HSE06 predicts that MgAs3P (Pc, no. 7) has an average bond length from P to its 2 closest atoms of 2.309 Å and an average bond length from As to its 2 closest atoms of 2.372 Å. HSE06 predicts that B2Al2NAsP2 (C2) has an average bond length from P to its 2 closest atoms of 2.008 Å and an average bond length from As to its 2 closest atoms of 2.150 Å. r2SCAN gives Cs3KAu2P2 (Pm, no. 6) an average bond length from P to its 2 closest atoms of 2.400 Å. r2SCAN predicts that Sr2Al2Si2PN5 (P1, no. 1) has an average bond length from P to its 2 closest atoms of 2.212 Å.